Calculations on Rb2Ag2ThO4 in C2/m with DFT-PBEsol (remark: without LO-TO splitting) yield a top optical phonon of 620 cm⁻¹.